MgIn₂Ga₂ (100) [P4/mbm, No. 127], 10.8 Å thin film by WC -> WF 4.0 eV
Ta3MoN4 [P2/m], (110) surface, 5.0 Å film by HISS -> WF 4.7 eV
Hf₂NbC₃ (001) [I4/mmm, No. 139], 6.8 Å thin film by r²SCAN -> WF 3.5 eV
Co₃AuSn₂, (101̄0) surface slab, ~11 Å thick, indexed on the ordered crystal's axes, outermost Sn replaced by Bi by r²SCAN (remark: doubtful) -> WF 4.0 eV
Ba₄AgIn (101) [P4/mmm, No. 123], 15.9 Å thin film by r²SCAN+SOC -> WF 2.3 eV
ScPt₂Zn (110) [P4/mmm, No. 123], 9.3 Å thin film by GGA-PBEsol -> WF 4.3 eV
VCr₈ (100) [I4/mmm, No. 139], 8.5 Å thin film by rMS-RPBEl -> WF 4.1 eV
InSbSe₂ (112̄0) [R3̄m, No. 166], 6.2 Å thin film by HSEsol -> WF 4.0 eV
CaRu₂As₂ (100) [I4/mmm, No. 139], 4.2 Å thin film by MGGAC -> WF 4.3 eV
FeRh4Si2 [R-3m], (10-11) surface, 3.5 Å film by GGA-PBEsol -> WF 4.6 eV
ScRhCu₂ (100) [I4/mmm, No. 139], 5.5 Å thin film by HSE (remark: doubtful) -> WF 4.1 eV
ZrCuSn (010) [Pnma, No. 62], 6.5 Å thin film by GGA-PBEsol -> WF 4.3 eV
NiB₄ (112̄0) [R3̄m, No. 166], 7.2 Å thin film by r²SCAN -> WF 5.2 eV
V₂Sn₂S₃Se₅ [Cm, No. 8], two-dimensional crystal, 1 layer thick by rVV10 (remark: doubtful) -> WF 5.8 eV
YTi2Ir2 [I4/mmm], (100) surface, 4.2 Å film by HSE -> WF 3.8 eV
ZrCoGe [P4/nmm], (001) surface, 19.2 Å film by TM -> WF 3.1 eV
V4Rh [C2/m], (001) surface, 13.1 Å film by HSE -> WF 3.9 eV
Zr₃RuRh₂ (101̄0) [P3̄m1, No. 164], 11.9 Å thin film by rMS-RPBEl -> WF 3.5 eV
Y₂Sb (101) [P4/nmm, No. 129], 11.7 Å thin film by GAM -> WF 2.7 eV
NiNb₂S₄Se₂ [C2/m, No. 12], two-dimensional crystal, 2L by r²SCAN -> WF 5.5 eV
vanadium monosulfide (112̄0) [P6̄m2, No. 187], 7.8 Å thin film by r²SCAN (remark: doubtful) -> WF 3.9 eV
CaPtAl (010) [Pbcm, No. 57], 15.1 Å thin film by r²SCAN+SOC -> WF 3.3 eV
Fe₅Al₂ (101̄1) [R3̄m, No. 166], 10.2 Å thin film by GGA-PBEsol -> WF 4.2 eV
Co₂ZnSi (110) [Fm3̄m, No. 225], 7.9 Å thin film by r²SCAN+rVV10 -> WF 5.1 eV
Sr₂Ca₂In₂N (110) [I4₁/amd, No. 141], 3.6 Å thin film by HSE -> WF 2.3 eV
BaAl2Sn2 [P4/nmm], (100) surface, 5.1 Å film by r²SCAN -> WF 3.8 eV
Y3PtPd2In3 [P-62m], (10-10) surface, 19.7 Å film by vdW-DF -> WF 2.9 eV
Ni₂Ga₂Al (112̄0) [P3̄m1, No. 164], 4.0 Å thin film by r²SCAN -> WF 4.7 eV
MgAu₂ZnAl (112̄0) [P3m1, No. 156], 6.7 Å thin film by DFT-LDA -> WF 4.3 eV
Ti₆C₅, (110) surface slab, approx. thickness 9 Å, Nb instead of the outermost Ti by HSE (remark: doubtful) -> WF 2.9 eV
Mo₃N₂ (101̄1) [R3̄c, No. 167], 6.2 Å thin film by HSE03 -> WF 4.1 eV
NbPd₂, (110) surface slab, roughly 9 angstroms thick by DFT-LDA -> WF 5.0 eV